Calculated properties

Task: estimate the PBEsol+SOC result for Mn2Fe5Co3 (#10) (remark: doubtful).
Answer: density of electronic states g(E) within roughly 0.2 eV on either side of the Fermi level 1.389 states/eV per atom, highest spin magnetic moment among all atomic sites 1.881 μ_B and maximum magnitude of the site-projected orbital moment 0.052 μ_B

Q: What does LDA give for Mn5Zn (#65)?
A: The density of electronic states g(E) within roughly 0.2 eV on either side of the Fermi level is 1.031 states/eV per atom, the spin polarisation of the electronic states near the Fermi level is 46.06 % and the highest spin magnetic moment among all atomic sites is 2.348 μ_B.